{"formula": "Y3B", "sg": "No. 62", "xc": "DFT (r2SCAN)", "formation enthalpy [eV/atom]": -0.08}
{"formula": "NbMoO4", "sg": "No. 109", "xc": "r2SCAN+U", "mass density [g/cc]": 5.82, "signed distance to the hull of all other phases (positive above) [meV atom⁻¹]": -43}
{"formula": "NaRaP", "sg": "No. 194", "xc": "DFT (r2SCAN)", "formation enthalpy [eV/atom]": -0.83}
{"formula": "Cu3Ge2Sb5", "sg": "R-3m", "xc": "r2SCAN+rVV10", "net magnetization [μ_B/atom]": 0.00}
{"formula": "In3C2F", "sg": "I4/mmm", "xc": "DFT (r2SCAN)", "formation enthalpy [eV/atom]": -0.31}
{"formula": "MgBe2H6", "sg": "No. 15", "xc": "r2SCANh", "first-step weight loss due to H2 release [%]": 8.33}
{"formula": "2H-NbS2", "sg": "P63/mmc", "xc": "DFT (r2SCAN)", "net magnetization [μ_B/atom]": 0.00}
{"formula": "BiGeTe3", "sg": "No. 160", "case": "(01-15) slab", "xc": "r2SCAN+rVV10", "surface energy γ [J/m^2]": 0.31}